Crystal; Space group; Case; Method; Remark; E_vac − E_VBM [eV]; expt.
Si3N4; -; (0001)-oriented film, roughly 7 Å in thickness, outermost N sites occupied by As; HSE06@PBE; -; 5.8; -
TiO2-B; -; (100) facet, thickness t = 5.8 Å; revPBE; -; 7.8; TiO2 (anatase, I41/amd): ionisation energy 7.3 eV (valence band maximum relative to vacuum)
Sn2Pb3Se2Te3; Imm2; (010) facet, thickness t = 12.5 Å; HSE06; -; 4.3; -
ordered Mg0.25Cd0.75S; P2_1/m; (010) facet, thickness t = 3.8 Å; r2SCAN; -; 5.7; -
SnCdP2; P3m1; (11-20) facet, thickness t = 8.3 Å; WC; -; 5.1; -
SnMgN2; P-6m2; (11-20) facet, thickness t = 7.5 Å; WC; -; 4.5; -
Ba2BiTaO6; C2/m; (010) surface, 9.0 Å film; PBEsol; -; 4.4; -
alpha-MoO3; -; atomically thin sheet, 2 layers thick; rev-vdW-DF2; -; 8.7; MoO3 (Pnma): ionisation energy 9.5 eV
ordered MoSe1.5Te0.5; Cm; atomically thin sheet, layer number N = 1; HSE06@PBE; doubtful; 5.0; -
ordered Ga0.2Al0.8P; I-4; (100) facet, thickness t = 8.7 Å; PBEsol; -; 5.5; -
Ge-III; -; (001) facet, d_slab = 10.7 Å, hydrogen termination; r2SCAN; -; 5.3; -
TaBiO4; I4_1/amd; (110) facet, thickness t = 5.3 Å; PBE; -; 7.4; -